formula; symmetry; theory; energy of formation [eV per atom]
Mg4MnTe4Se; I-4; r2SCAN+rVV10; -1.00
Zr9Se2; I4_1/amd, No. 141; r2SCAN; -0.55
SiTe2; I-42d, No. 122; r2SCAN+rVV10; -0.08
CaLaMgAl2Si3O12(OH); P21/m; r2SCAN; -3.17
Y6MnSi2S14; P3, No. 143; r2SCAN; -1.88
TiRhAs; Pnma, No. 62; r2SCAN; -0.96
Gd3Bi2O8; Cm, No. 8; r2SCAN; -2.60
Pr4O4Se3; Amm2, No. 38; r2SCAN; -2.99